Task: estimate the DFT (r2SCAN) result for MgAu6Sb [P4/mmm, No. 123].
Answer: states at the Fermi level per eV per atom of its element (Au 5d) 0.10, states at the Fermi level per eV per atom of its element (Sb 5s) 0.051 and states at the Fermi level per eV per atom of its element (Sb 5p) 0.69